At the r2SCAN+U level, monoclinic Cu15Mg8CoO32 (C2/m) shows a shear modulus of elasticity of 29 GPa and a Young's modulus of 79 GPa.
At the r2SCAN+rVV10 level, orthorhombic In2AsTe3 (Immm) shows a shear modulus of elasticity of 23 GPa and a Young's modulus of 61 GPa.
According to r2SCAN+rVV10, monoclinic CaYO2(O2) (Cm) has a shear modulus of elasticity of 23 GPa and a Young's modulus of 64 GPa.
At the DFT (PBEsol) level, rhombohedral Sc3AsTe2 (R-3m) shows a shear modulus of elasticity of 46 GPa and a Young's modulus of 115 GPa.
At the r2SCAN meta-GGA level, cubic uranium trialuminide (Pm-3m) shows a shear modulus of elasticity of 69 GPa and a Young's modulus of 164 GPa.
At the r2SCAN meta-GGA level, orthorhombic Fe3Pd13 (Amm2) shows a shear modulus of elasticity of 61 GPa and a Young's modulus of 164 GPa.
According to r2SCAN meta-GGA, orthorhombic PbTi2SnO6 (Amm2) has a shear modulus of elasticity of 44 GPa and a Young's modulus of 111 GPa.
At the r2SCAN meta-GGA level, orthorhombic LaCuGa2 (Cmcm) shows a shear modulus of elasticity of 47 GPa and a Young's modulus of 119 GPa.